Computed values

Phosphorus substituting for selenium (P_Se) (site 3 of 8) in monoclinic HgZn7Se8 (space group Pm) (1 of 16 replaced) was studied in DFT-LDA (remark: doubtful), where its total magnetic moment per cell equals 0.405 Bohr magnetons and its maximum local spin moment equals 0.123 Bohr magnetons. Within HSE06 hybrid DFT, tetragonal Rb2In3 (space group I4/mmm) is found to have a mean atomic volume of 38.6 Å^3/atom. Arsenic substituting for selenium (As_Se) in orthorhombic MgCdSSe (space group Pmc2_1) (1 of 8 replaced) was studied in DFT (PBEsol) (remark: doubtful), where its calculated max. energy gap near EF equals 1.066 eV. Within HISS, the (110) face of monoclinic Ga2Si2O7 (space group C2/m) (t_film = 9.7 Å) is found to have a calculated electronic band gap of 6.10 eV. trigonal Co7Ni2Cu (space group P3m1) was studied in HSE06 hybrid DFT (remark: doubtful: it includes the strain energy of another functional's geometry), where its formation energy per atom equals -0.02 eV per atom. Within r2SCAN meta-GGA, a neutral iron-on-lanthanum antisite (Fe_La) in rhombohedral LaTi2FeO6 (space group R3) (40-atom host supercell) is found to have a N(E) within ~0.4 eV of EF of 0.353 states/eV per atom, a DOS spin polarization near EF of -84.48 %, a total magnetic moment per cell of 17 Bohr magnetons and a maximum local spin moment of 3.668 Bohr magnetons. tetragonal CdSnTe2 (space group P4/mmm) was studied in r2SCAN meta-GGA (remark: doubtful), where its enthalpy of mixing ΔH_mix from the Fm-3m end members SnTe and CdTe equals -6.691 meV atom⁻¹. Ta2Nb5N7 (space group P-6m2) was studied in DFT (PBEsol), where its calculated highest occupied to lowest unoccupied eigenvalue gap equals 0.000 eV. The (10-11) face of rhombohedral Cu3Al2 (space group R-3m) (t_film = 9.3 Å) was studied in AM05 (remark: doubtful), where its N(E) within ~0.2 eV of EF equals 0.324 states/eV per atom. Within vdW-DF-C09, the (101) face of tetragonal Zr4CoGa (space group P4/mcc) (t_film = 8.3 Å) is found to have a N(E) within ~0.2 eV of EF of 1.278 states/eV per atom. Within HSE06 hybrid DFT, tetragonal Fe2CoPt7Ni4 (space group P4mm) (remark: doubtful: the cell isn't fully relaxed) is found to have a N(E) within ~0.4 eV of EF of 0.372 states/eV per atom, a DOS spin polarization near EF of -43.58 % and a maximum local spin moment of 3.558 Bohr magnetons. Within DFT-LDA, the (11-20) face of rhombohedral CoCuSn4 (space group R-3m) (t_film = 4.4 Å) is found to have a work function φ of 4.55 eV. Within HISS, indium substituting for magnesium (In_Mg) (13-fold site) in monoclinic Mg6RhAg (space group C2/m) (1 of 24 replaced) is found to have a N(E) within ~0.4 eV of EF of 0.252 states/eV per atom. Within rev-vdW-DF2, a 2D sheet of rhombohedral YHBrI (space group R3m) (1L) (remark: doubtful) is found to have an ionization potential (IP) of 6.42 eV. monoclinic KMgSbBr4Cl2 (space group C2) was studied in OFR2, where its formation energy per atom equals -1.44 eV per atom. Sc5Co4Pd (space group P4/mmm) was studied in BEEF-vdW (remark: doubtful: it includes the strain energy of another functional's geometry), where its formation energy per atom equals -0.46 eV per atom. Within r2SCAN meta-GGA, the (11-20) face of trigonal Ba2MgSn6 (space group P-3m1) (t_film = 10.4 Å) is found to have a mean nearest-neighbour distance of 3.083 angstrom, a distance between the top and bottom atomic planes of the slab of 9.759 angstrom and a minimum interatomic distance of 2.950 angstrom. tetragonal LaCuIrGe2 (space group I-4m2) was studied in vdW-DF-C09, where its N(E) within ~0.4 eV of EF equals 0.644 states/eV per atom. Within MGGAC, neutral interstitial oxygen (O_i) in cubic Ra2ScPtO6 (space group Fm-3m) (40-atom host supercell) is found to have a N(E) within ~0.4 eV of EF of 0.473 states/eV per atom. Sr3In2Sn2 (space group Immm) was studied in r2SCAN+SOC, where its N(E) within ~0.4 eV of EF equals 0.308 states/eV per atom. Ge substituting for Al in InAlTe3 (space group R3m) (1 in 7) was studied in rVV10, where its N(E) within ~0.4 eV of EF equals 0.327 states/eV per atom. A (001) film of Mg4In5Ga (about 14 Å thick (on the ordered crystal's own axes), with Hg for the outermost In) was studied in DFT (PBEsol), where its calculated electronic band gap equals 0.00 eV. GaAlAsSb (space group R3m) was studied in PET-MAD-S 1.6 (machine-learned potential), where its elastic stiffness constant C44 equals 30.68 GPa, its Poisson's ratio (Hill) equals 0.255, its estimated Vickers hardness (empirical correlation) equals 5.075 GPa, its longitudinal sound velocity vl (polycrystalline) equals 4.670 km/s, its aggregate shear-wave velocity VS equals 2.677 km/s and its elastic Debye temperature θD equals 299.0 K. Within MACE-MPA-0 (machine-learned potential), the (110) face of orthorhombic MnCoO4 (space group Imma) (t_film = 6.0 Å) is found to have a surface energy per unit area of 0.86 J m-2.